{"compound": "MgLa₂Rh₄Si₃", "space_group": "#115", "system": "neutral La self-interstitial (Laᵢ), 30-atom cell, chemical potentials of the pure elements", "method": "vdW-DF", "remark": "doubtful: it includes the strain energy of another functional's geometry", "E_f [eV]": 5.5}